PET-OMat-S (machine-learned potential) gives the (100) surface of MnNi2Cu (I4/mmm) (3.6 Å film) a surface energy σ of 2.06 J/m2. SG4 gives the (110) surface of MgHfNiCu (F-43m) (6.6 Å film) (remark: doubtful: it includes the strain energy of another functional's geometry) a surface energy σ of 1.74 J/m2. BEEF-vdW gives a (100) slab of tetragonal Zr5Cu2Al (I4/mmm) (d_slab = 10.7 Å) (remark: doubtful: it includes the strain energy of another functional's geometry) a surface energy σ of 1.71 J/m2. WC gives a (110) slab of L10 CoNi (P4/mmm) (d_slab = 10.3 Å) (remark: doubtful: it includes the strain energy of another functional's geometry) a surface energy σ of 3.01 J/m2. r2SCAN gives a (100) slab of triclinic Pd8SnAs2 (P-1) (d_slab = 8.9 Å) a surface energy σ of 1.17 J/m2. HSE06 gives a (110) slab of monoclinic Au2CuSn4 (C2/m) (d_slab = 3.9 Å) (remark: doubtful: it includes the strain energy of another functional's geometry) a surface energy σ of 0.56 J/m2. MACE-MPA-0 (machine-learned potential) predicts that the (110) surface of La3AgO6 (P2/m) (6.4 Å film) has a surface energy σ of 0.57 J/m2. PET-OMAD-S (machine-learned potential) predicts that the (11-20) surface of Hf4C2AsSe (P-6m2) (6.8 Å film) has a surface energy σ of 2.30 J/m2. LAK gives a (110) slab of tetragonal SnS (I4/m) (d_slab = 11.8 Å) (remark: doubtful: it includes the strain energy of another functional's geometry) a surface energy σ of 0.11 J/m2. r2SCAN gives a (101) slab of tetragonal InSb (P42/mnm) (d_slab = 12.0 Å) a surface energy σ of 0.40 J/m2. PBEsol gives a (100) slab of tetragonal SrMnRhGe2 (I-4m2) (d_slab = 6.2 Å) a surface energy σ of 1.39 J/m2. PBEsol predicts that a (010) slab of monoclinic Al5P4As (Cm) (d_slab = 7.8 Å) has a surface energy σ of 0.94 J/m2. PBEsol gives the (100) surface of Ga2AlSb3 (Cmc21) (6.5 Å film) a surface energy σ of 0.51 J/m2. r2SCAN+SOC predicts that a (10-10) slab of trigonal MgY2Rh3 (P-3m1) (d_slab = 8.1 Å) (remark: doubtful: it includes the strain energy of another functional's geometry) has a surface energy σ of 1.62 J/m2. PBEsol predicts that a (010) slab of monoclinic YSeO3F (P21/m) (d_slab = 14.0 Å) has a surface energy σ of 0.43 J/m2. HSE12s predicts that the (0001) surface of IrCo2Al4 (R-3m) (6.5 Å film) (remark: doubtful: it includes the strain energy of another functional's geometry) has a surface energy σ of 1.98 J/m2.